DFT results

At the BLYP level, YZnGaO4 (R3m) (-1.6% biaxial strain in the (10-10) plane) (remark: doubtful) shows a hole effective mass (harmonic mean over directions) of 1.637 m₀.
According to DFT-PBE, InGaAlP3 (Cm) (+1.5% biaxial strain in the (100) plane) has a hole effective mass (harmonic mean over directions) of 0.220 m₀, a strain energy Es of 4.622 meV atom⁻¹ and a half-trace of the in-plane stress tensor (compression negative) of 2.206 GPa.
According to DFT-PBEsol, KNaTiO3 (C2/c) (-1.5% uniaxial strain along [010]) (remark: doubtful) has a hole effective mass (harmonic mean over directions) of 2.304 m₀.
At the PBE+D3(BJ) level, ordered W0.5Mo0.5Se1.75Te0.25 (P3m1) shows a hole effective mass (harmonic mean over directions) of 1.320 m₀.
At the PBE+D3(BJ) level, ordered AlSe0.5S0.5 (P-6m2) shows a hole effective mass (harmonic mean over directions) of 0.512 m₀, a polycrystalline shear modulus in the Voigt-Reuss-Hill approximation of 19.40 GPa, a Young's modulus (Voigt–Reuss–Hill average) of 48.54 GPa, a C11 of 101.2 GPa and a C12 of 26.94 GPa.
At the DFT-PBEsol level, AgAlO2 (P6_3/mmc) (remark: doubtful) shows a hole effective mass (harmonic mean over directions) of 2.337 m₀.
According to DFT-PBE, Zn6S5Te (Cm) (-2% uniaxial strain along [100]) has a hole effective mass (harmonic mean over directions) of 0.322 m₀, a strain energy Es of 2.517 meV atom⁻¹ and a stress along the uniaxial loading direction (positive for tension) of -1.645 GPa.
At the DFT-r2SCAN level, Pb3SnHf2O9 (P4/mmm) (remark: doubtful) shows a hole effective mass (harmonic mean over directions) of 1.750 m₀.